{"compound": "Sb2OF8", "space_group": "P2/c", "method": "r2SCAN+rVV10", "NN Sb–O separation [Å]": 1.83, "NN Sb–F separation [Å]": 1.84}
{"compound": "CoTi3S6", "space_group": "P-31c", "method": "DFT-r2SCAN", "NN Co–S separation [Å]": 2.41, "NN Ti–S separation [Å]": 2.43}
{"compound": "intermetallic Sc3Rh4Ga2", "space_group": "P-3m1", "method": "DFT-r2SCAN", "NN Sc–Rh separation [Å]": 2.60, "NN Rh–Ga separation [Å]": 2.67}
{"compound": "intermetallic BaNi2Zn", "space_group": "Pmma", "method": "DFT-r2SCAN", "NN Ni–Zn separation [Å]": 2.39, "nearest-neighbour Ni–Ni distance [Å]": 2.43, "NN Ba–Ni separation [Å]": 2.95}
{"compound": "Li3TaS4 (lithium tantalum sulfide)", "space_group": "P-43m", "method": "r2SCAN+rVV10", "NN Ta–S separation [Å]": 2.27, "NN Li–S separation [Å]": 2.51}
{"compound": "CuTlAsBr6", "space_group": "C2", "method": "r2SCAN+rVV10", "NN Cu–Br separation [Å]": 2.38, "NN As–Br separation [Å]": 2.43, "NN Tl–Br separation [Å]": 3.23}
{"compound": "Pd4InGa3", "space_group": "R3", "method": "DFT-r2SCAN", "NN Pd–Ga separation [Å]": 2.55, "NN Pd–In separation [Å]": 2.68}
{"compound": "LiPa2TaO8", "space_group": "Cmmm", "method": "DFT-r2SCAN", "NN Ta–O separation [Å]": 1.99, "NN Li–O separation [Å]": 2.05, "NN Pa–O separation [Å]": 2.14}
{"compound": "C9H12Cl2NO4P", "space_group": "P-1", "method": "r2SCAN+rVV10", "NN P–Cl separation [Å]": 2.04}
{"compound": "Na3FePd2O6", "space_group": "P-1", "method": "r2SCAN+U", "NN Fe–O separation [Å]": 2.01, "NN Pd–O separation [Å]": 2.03, "NN Na–O separation [Å]": 2.35}
{"compound": "intermetallic NbMnCoIr", "space_group": "Pmmm", "method": "DFT-r2SCAN", "NN Mn–Co separation [Å]": 2.65, "NN Nb–Ir separation [Å]": 2.65}
{"compound": "C11H11Br2N2Sb", "space_group": "P21/m", "method": "r2SCAN+rVV10", "NN H–C separation [Å]": 1.08, "NN N–C separation [Å]": 1.34, "NN C–Sb separation [Å]": 2.14, "NN H–Br separation [Å]": 2.73}
{"compound": "intermetallic RhPt5", "space_group": "Cmmm", "method": "DFT-r2SCAN", "nearest-neighbour Pt–Pt distance [Å]": 2.75, "NN Rh–Pt separation [Å]": 2.76}
{"compound": "Li4PbCu3F12 (lithium lead copper fluoride)", "space_group": "Im-3", "method": "DFT-r2SCAN", "NN Cu–F separation [Å]": 1.90, "NN Li–F separation [Å]": 2.00, "NN Pb–F separation [Å]": 2.67}
{"compound": "C22H8F14N2O4", "space_group": "P-1", "method": "r2SCAN+rVV10", "NN C–H separation [Å]": 1.08, "NN C–O separation [Å]": 1.21, "NN C–F separation [Å]": 1.33, "nearest-neighbour C–C distance [Å]": 1.38, "NN C–N separation [Å]": 1.40}
{"compound": "intermetallic La2Y", "space_group": "Pnma", "method": "DFT-r2SCAN", "nearest-neighbour Y–Y distance [Å]": 3.67, "NN La–Y separation [Å]": 3.70}
{"compound": "intermetallic ScTi5Fe6", "space_group": "Immm", "method": "DFT-r2SCAN", "NN Ti–Fe separation [Å]": 2.50, "NN Sc–Fe separation [Å]": 2.60}
{"compound": "C13H14N2O5S", "space_group": "P-1", "method": "r2SCAN+rVV10", "NN C–S separation [Å]": 1.68}
{"compound": "intermetallic La2Y3Au2", "space_group": "C2/m", "method": "DFT-r2SCAN", "NN Y–Au separation [Å]": 2.96, "NN La–Au separation [Å]": 3.22}
{"compound": "C4H16I4N2O2Pb", "space_group": "P21/c", "method": "r2SCAN+rVV10", "NN H–O separation [Å]": 0.97, "NN N–H separation [Å]": 1.03, "NN H–C separation [Å]": 1.09, "NN H–I separation [Å]": 2.65, "NN Pb–I separation [Å]": 3.19}
{"compound": "BeSr2Si2O7", "space_group": "P-421m", "method": "DFT-r2SCAN", "NN Si–O separation [Å]": 1.60, "NN Be–O separation [Å]": 1.68, "NN Sr–O separation [Å]": 2.44}
{"compound": "BiGaCr2S6", "space_group": "P21/m", "method": "DFT-r2SCAN", "NN Ga–S separation [Å]": 2.24, "NN Cr–S separation [Å]": 2.38, "NN Bi–S separation [Å]": 2.62}
{"compound": "intermetallic Co13Ga9", "space_group": "C2/m", "method": "DFT-r2SCAN", "NN Co–Ga separation [Å]": 2.39, "nearest-neighbour Co–Co distance [Å]": 2.44}
{"compound": "intermetallic GdMgAg", "space_group": "P-62m", "method": "DFT-r2SCAN", "NN Mg–Ag separation [Å]": 2.83, "NN Gd–Ag separation [Å]": 3.14}